r2SCAN run on NpAsSe (space group P21/m, monoclinic) finished: calculated band gap with spin-orbit coupling = 0.00 eV
r2SCAN run on bixbyite indium sesquioxide, defect pair of a magnesium substitutional on indium and an aluminum substitutional on indium (Mg_{In}–Al_{In}) (remark: the host may rearrange around Al_In–Mg_In(+1)) finished: binding energy (positive if they attract) (Al_In(+1) + Mg_In(0) → Al_In–Mg_In(+1)) = 0.24 eV
HSE06 run on GaAlO3 (space group Pna21, orthorhombic), fluorine substitutional on oxygen (F_{O}), Wyckoff site 4a, x = 0.15, y = 0.83, z = 0.82 finished: transition level above valence band (+1/0) = 5.26 eV, transition level below conduction band (+1/0) = 0.02 eV
r2SCAN+rVV10 run on AgIn2AsTe2 (space group I-4m2, tetragonal), (100) surface, outermost layer AgIn2AsTe2, subsurface AgIn2AsTe2, from the bulk band edges finished: ionization potential = 4.93 eV
r2SCAN+rVV10 run on Li2PtBr5 (space group Cmcm, orthorhombic) finished: states at Fermi level with spin-orbit coupling = 0.06 per eV per atom
r2SCAN run on DyAgPb (space group P63mc, hexagonal), (10-10) surface, outermost layer AgPb, subsurface 2 Dy finished: outer atoms move out from slab middle (Ag) = -0.02 Å, outer atoms move out from slab middle (Pb) = 0.15 Å
HSE06 run on rooseveltite (bismuth orthoarsenate), fluorine substitutional on oxygen (F_{O}), at (0.16, 0.5, 0.24) on a 4e lattice site finished: transition level above valence band (+1/-1) = 2.79 eV, transition level below conduction band (+1/-1) = 2.03 eV
r2SCAN run on antipolar orthorhombic zirconium oxide finished: energy of formation = -3.73 eV per atom [experiment: ZrO2 (phase not stated): formation enthalpy = -1100.6 kJ/mol (298 K)]
PBE0 run on wurtzite zinc monoxide (space group P63mc, hexagonal), defect pair of a silicon substitutional on zinc and a fluorine substitutional on oxygen (Si_{Zn}–F_{O}) finished: binding energy (positive if they attract) (F_O(+1) + Si_Zn(+2) → F_O–Si_Zn(+3)) = -1.40 eV
r2SCAN+rVV10 with HSE06 band edges run on Ge3TeSe2 (space group P3m1, trigonal), interstitial selenium (Se_{i}), at the allowed chemical potentials that minimize its formation energy (remark: further charges may be stable) finished: formation energy with Fermi level in mid gap = 2.15 eV
r2SCAN run on EuCuIn4 (space group Cmcm, orthorhombic), (001) surface, outermost layer a half-occupied layer of In, subsurface In and EuCuIn finished: tensile surface stress averaged over directions = 0.9 N/m
r2SCAN+rVV10 run on CuGaTeSe (space group I212121, orthorhombic), (101) surface, outermost layer Cu, subsurface Se, from the bulk band edges finished: ionization potential = 4.92 eV